{"formula": "substitutional Ir replacing one Si atom at a depth of 5.4 Å beneath the Si-terminated C49-TiSi2(021) surface", "case": "axes a < c < b", "xc": "r2SCAN+rVV10 on rescaled rev-vdW-DF2 geometries", "remark": "the same calculation in rev-vdW-DF2 missed its lab check on pure metals; the real surface would probably be partly covered by its own adatoms", "E_f(Ir_Si) with respect to solid Ir and Si [eV]": 0.89}
{"formula": "substitutional Pd impurity at a lattice site 2.2 Å beneath the (110) surface of W", "xc": "RPBE on rescaled rev-vdW-DF2 geometries", "remark": "the same calculation in rev-vdW-DF2 missed its lab check on pure metals", "E_f(Pd_W) with respect to solid Pd and W [eV]": 1.19, "segregation energy relative to the equivalent site 4.4 Å below the surface (negative if this site is favored) [eV]": -0.06}
{"formula": "Ir in place of one Mo atom 2.4 Å below the Si-terminated hexagonal MoSi2(10-11) surface", "xc": "rev-vdW-DF2", "remark": "this method missed its lab check on pure metals", "E_f(Ir_Mo) with respect to solid Ir and Mo [eV]": -0.02, "segregation energy relative to the equivalent site 4.6 Å below the surface (negative if this site is favored) [eV]": -0.64}
{"formula": "Ir in place of one Ti atom 5.1 Å below the Si/Ti-terminated Ti5Si3(0001) surface", "xc": "r2SCAN+rVV10 on rescaled rev-vdW-DF2 geometries", "remark": "the same calculation in rev-vdW-DF2 missed its lab check on pure metals; the slab may have a lower magnetic state", "E_f(Ir_Ti) with respect to solid Ir and Ti [eV]": 0.46}
{"formula": "single Sc-for-Ta substitution 3.7 Å deep in the N-terminated ε-TaN(10-11) slab", "xc": "BEEF-vdW on rescaled rev-vdW-DF2 geometries", "remark": "the same calculation in rev-vdW-DF2 missed its lab check on pure metals", "E_f(Sc_Ta) with respect to solid Sc and Ta [eV]": -1.31}
{"formula": "Sc in place of one Mo atom 2.3 Å below the stepped Mo(321) surface", "xc": "BEEF-vdW on rescaled rev-vdW-DF2 geometries", "remark": "the same calculation in rev-vdW-DF2 missed its lab check on pure metals", "E_f(Sc_Mo) with respect to solid Sc and Mo [eV]": -0.15, "segregation energy relative to the equivalent site 4.0 Å below the surface (negative if this site is favored) [eV]": -0.01}
{"formula": "single Rh_Si defect 4.2 Å beneath the Si-terminated TaSi2(10-12) surface", "xc": "rev-vdW-DF2", "remark": "this method missed its lab check on pure metals", "E_f(Rh_Si) with respect to solid Rh and Si [eV]": 1.14}
{"formula": "substitutional Pd at the Ni site 0.1 Å below the Ni/Si-terminated NiSi(010) surface", "case": "axes b < a < c", "xc": "rev-vdW-DF2", "remark": "this method missed its lab check on pure metals", "Pd-for-Ni substitutional energy E_subst (reference states: pure solid Pd, pure ferromagnetic solid Ni) [eV]": -0.34, "segregation energy relative to the equivalent site 5.0 Å below the surface (negative if this site is favored) [eV]": -0.56}
{"formula": "Be on W's site in amorphous Ni55W45", "case": "mean over sites", "xc": "PBEsol on r2SCAN geometries", "remark": "not checked against measurements; a learned potential made the glass; only 1 site gave a value", "substitutional defect formation energy (bulk Be and bulk W reservoirs) [eV]": 0.19}
{"formula": "Ru at one Ti site 0.2 Å deep in the TiN(100) slab", "xc": "RPBE on rescaled rev-vdW-DF2 geometries", "remark": "the same calculation in rev-vdW-DF2 missed its lab check on pure metals", "E_f(Ru_Ti) with respect to solid Ru and Ti [eV]": 4.45, "segregation energy relative to the equivalent site 4.2 Å below the surface (negative if this site is favored) [eV]": -0.64}
{"formula": "single H_Sc defect 4.8 Å beneath the Sc-terminated ScSi(010) surface", "case": "axes c < a < b, H sits at the side of the vacancy, whose formation is included", "xc": "RPBE on rescaled rev-vdW-DF2 geometries", "remark": "the same calculation in rev-vdW-DF2 missed its lab check on pure metals", "substitution energy E_sub, H on Sc site, μ_H = ½ μ(H2, gas), μ_Sc = μ(bulk Sc) [eV]": 3.05}
{"formula": "amorphous W36Si14N50 with one W atom replaced by Sb", "case": "mean over sites", "xc": "RPBE on r2SCAN geometries", "remark": "not checked against measurements; a learned potential made the glass; the glass settled further at some sites", "substitutional defect formation energy (bulk Sb and bulk W reservoirs) [eV]": 2.13}
{"formula": "single Hf_Ni substitutional defect in the first atomic layer of ferromagnetic Ni(100)", "xc": "rev-vdW-DF2", "remark": "this method missed its lab check on pure metals", "Hf-for-Ni substitutional energy E_subst (reference states: pure solid Hf, pure ferromagnetic solid Ni) [eV]": -1.88, "segregation energy relative to the equivalent site 5.2 Å below the surface (negative if this site is favored) [eV]": -0.60}
{"formula": "substitutional Zr impurity at a lattice site 1.2 Å beneath the (110) surface of Cu", "xc": "RPBE on rescaled rev-vdW-DF2 geometries", "remark": "the same calculation in rev-vdW-DF2 missed its lab check on pure metals", "E_f(Zr_Cu) with respect to solid Zr and Cu [eV]": 0.17, "segregation energy relative to the equivalent site 3.7 Å below the surface (negative if this site is favored) [eV]": -0.26}
{"formula": "amorphous NbN with one Nb atom replaced by Re", "case": "mean over sites", "xc": "PBEsol on r2SCAN geometries", "remark": "not checked against measurements; a learned potential made the glass", "substitutional defect formation energy (bulk Re and bulk Nb reservoirs) [eV]": 2.60}
{"formula": "Ru_Ti defect 0.8 Å beneath the Si/Ti-terminated (210) surface of TiSi", "case": "axes b < c < a", "xc": "RPBE on rescaled rev-vdW-DF2 geometries", "remark": "the same calculation in rev-vdW-DF2 missed its lab check on pure metals", "E_f(Ru_Ti) with respect to solid Ru and Ti [eV]": 0.68, "segregation energy relative to the equivalent site 5.1 Å below the surface (negative if this site is favored) [eV]": -0.57}